DFT results

reaction SF5Br(g) + e⁻ → SF4Br(g) + F⁻(g) by B2GP-PLYP-D3(BJ)//ωB97X-D3(BJ) (remark: not checked against measurements; a species has a lower, rearranged form) → 0 K thermochemical threshold energy 0.81 eV
the gas-phase ion-pair formation e⁻ + IrCp(NMe3) → Ir(NMe3)⁺ (rearranged) + Cp⁻ + e⁻ by r2SCAN-D4//ωB97X-D3(BJ) (remark: not checked against measurements) → 0 K thermochemical threshold energy 7.47 eV
gas-phase dissociative electron attachment e⁻ + SiMe(OSiH3) → SiMe + SiH3O⁻ by B2GP-PLYP-D3(BJ)//ωB97X-D3(BJ) (remark: not checked against measurements) → 0 K thermochemical threshold energy 2.23 eV
gas-phase dissociative electron attachment e⁻ + Ti(NH2)3(NMe2) → Ti(NH2)3⁻ + NMe2 by ωB97M-V//ωB97X-D3(BJ) (remark: not checked against measurements; a ground state's spin is unsure; spin-contaminated) → 0 K thermochemical threshold energy 3.18 eV
gas-phase dissociative ionization e⁻ + Rh(thd)(CO) → Rh(CO)⁺ + thd + 2 e⁻, thd: 2,2,6,6-tetramethyl-3,5-heptanedionato by PBE0-D3(BJ)//ωB97X-D3(BJ) (remark: not checked against measurements) → 0 K thermochemical threshold energy 11.31 eV
gas-phase ion-pair formation e⁻ + SiCl3(OSiMe3) → SiCl3⁻ + OSiMe3⁺ (rearranged) + e⁻ by ωB97M-V//ωB97X-D3(BJ) (remark: not checked against measurements) → 0 K thermochemical threshold energy 8.84 eV
the gas-phase ion-pair formation e⁻ + pyrazole → C3H3N2⁺ (SMILES C1=C[N]N=C1) + H⁻ + e⁻ by B2GP-PLYP-D3(BJ)//ωB97X-D3(BJ) (remark: not checked against measurements) → 0 K thermochemical threshold energy 13.56 eV
the gas-phase ion-pair formation e⁻ + Nb(O)H2 → Nb(O)H⁺ + H⁻ + e⁻ by PBE0-D3(BJ)//ωB97X-D3(BJ) (remark: not checked against measurements) → 0 K thermochemical threshold energy 9.84 eV
process e⁻ + V(OH)2 → V(OH)⁻ + OH (DEA, gas phase) by B2GP-PLYP-D3(BJ)//ωB97X-D3(BJ) (remark: not checked against measurements) → 0 K thermochemical threshold energy 4.56 eV
the gas-phase dissociative ionization e⁻ + HfF4 → HfF3 + F⁺ + 2 e⁻ by ωB97M-V//ωB97X-D3(BJ) (remark: not checked against measurements) → 0 K thermochemical threshold energy 24.37 eV
the gas-phase ion-pair formation e⁻ + TaCl3(OH) → TaCl2(OH)⁺ + Cl⁻ + e⁻ by ωB97M-V//ωB97X-D3(BJ) (remark: not checked against measurements) → 0 K thermochemical threshold energy 7.88 eV
gas-phase dissociative electron attachment e⁻ + TMDSO → CH3SiH(O)CH3 + SiHMe2⁻, parent molecule: 1,1,3,3-tetramethyldisiloxane by r2SCAN-D4//ωB97X-D3(BJ) (remark: not checked against measurements) → 0 K thermochemical threshold energy 4.66 eV
gas-phase dissociative electron attachment e⁻ + SiMe2(CF3) → SiMe(CF3) + CH3⁻ by CCSD(T)//ωB97X-D3(BJ) (remark: not checked against measurements) → 0 K thermochemical threshold energy 2.61 eV
gas-phase dissociative electron attachment e⁻ + TiCl3(OSiMe3) → TiCl2(OSiMe3)⁻ + Cl by r2SCAN-D4//ωB97X-D3(BJ) (remark: not checked against measurements) → 0 K thermochemical threshold energy 3.01 eV
gas-phase electron-impact dissociative ionization e + SiF(NH3) → Si(NH3)⁺ + F + 2e by B2GP-PLYP-D3(BJ)//ωB97X-D3(BJ) (remark: not checked against measurements) → 0 K thermochemical threshold energy 12.22 eV
electron-impact ion-pair formation of V⁺ and I⁻ from gas-phase VI by ωB97M-V//ωB97X-D3(BJ) (remark: not checked against measurements) → 0 K thermochemical threshold energy 6.59 eV
appearance of Cl⁺ from gaseous NbFCl under electron impact (co-products: NbF + 2 e⁻) by B2GP-PLYP-D3(BJ)//ωB97X-D3(BJ) (remark: not checked against measurements) → 0 K thermochemical threshold energy 18.10 eV
the gas-phase dissociative ionization e⁻ + TaF3Cl2 → TaF3Cl⁺ + Cl + 2 e⁻ by PBE0-D3(BJ)//ωB97X-D3(BJ) (remark: not checked against measurements) → 0 K thermochemical threshold energy 11.62 eV
gas-phase dissociative electron attachment e⁻ + SnMeBr3 → SnMeBr2 + Br⁻ by CCSD(T)//ωB97X-D3(BJ) (remark: not checked against measurements) → 0 K thermochemical threshold energy -0.05 eV
gas-phase dissociative ionization e⁻ + CuCp(OH) → CuCp⁺ + OH + 2 e⁻ by PBE0-D3(BJ)//ωB97X-D3(BJ) (remark: not checked against measurements) → 0 K thermochemical threshold energy 10.41 eV
the gas-phase dissociative ionization e⁻ + SiH(OSiH3) → Si(OSiH3)⁺ + H + 2 e⁻ by CCSD(T)//ωB97X-D3(BJ) (remark: not checked against measurements) → 0 K thermochemical threshold energy 9.38 eV
gas-phase dissociative electron attachment e⁻ + AlH2Et → AlH2⁻ + C2H5 by ωB97M-V//ωB97X-D3(BJ) (remark: not checked against measurements) → 0 K thermochemical threshold energy 2.21 eV
the gas-phase dissociative electron attachment e⁻ + MeNH2 → CH2NH2⁻ + H, parent molecule: methylamine by PBE0-D3(BJ)//ωB97X-D3(BJ) (remark: not checked against measurements) → 0 K thermochemical threshold energy 4.46 eV
dissociative electron attachment to gas-phase TeCl(NH2) forming NH2⁻ and TeCl by PBE0-D3(BJ)//ωB97X-D3(BJ) (remark: not checked against measurements) → 0 K thermochemical threshold energy 1.78 eV
gas-phase ion-pair formation e⁻ + HfCl2(OiPr) → HfCl2⁻ + OiPr⁺ (rearranged) + e⁻ by r2SCAN-D4//ωB97X-D3(BJ) (remark: not checked against measurements) → 0 K thermochemical threshold energy 9.86 eV
gas-phase dissociative electron attachment e⁻ + CuCl(py) → Cu(py)⁻ (as loosely held pieces) + Cl, py: pyridine by r2SCAN-D4//ωB97X-D3(BJ) (remark: not checked against measurements) → 0 K thermochemical threshold energy 4.35 eV
dissociative (e,2e) ionization of gas-phase Mo(CO) to CO⁺ and neutral Mo by CCSD(T)//ωB97X-D3(BJ) (remark: not checked against measurements) → 0 K thermochemical threshold energy 14.30 eV
gas-phase dissociative ionization e⁻ + NiF(dmamp) → Ni(dmamp) + F⁺ + 2 e⁻, dmamp: 1-dimethylamino-2-methyl-2-propoxo by PBE0-D3(BJ)//ωB97X-D3(BJ) (remark: not checked against measurements) → 0 K thermochemical threshold energy 22.71 eV
the gas-phase dissociative ionization e⁻ + SnHBr2 → SnHBr⁺ + Br + 2 e⁻ by ωB97M-V//ωB97X-D3(BJ) (remark: not checked against measurements) → 0 K thermochemical threshold energy 10.80 eV
gas-phase dissociative electron attachment e⁻ + SiMeF3 → SiF3 + CH3⁻ by CCSD(T)//ωB97X-D3(BJ) (remark: not checked against measurements) → 0 K thermochemical threshold energy 4.32 eV
gas-phase electron-impact dissociative ionization e + WSCl → WCl⁺ + S + 2e by B2GP-PLYP-D3(BJ)//ωB97X-D3(BJ) (remark: not checked against measurements) → 0 K thermochemical threshold energy 13.56 eV
appearance of Cl⁺ from gaseous SiFCl2Br under electron impact (co-products: SiFClBr + 2 e⁻) by PBE0-D3(BJ)//ωB97X-D3(BJ) (remark: not checked against measurements) → 0 K thermochemical threshold energy 17.59 eV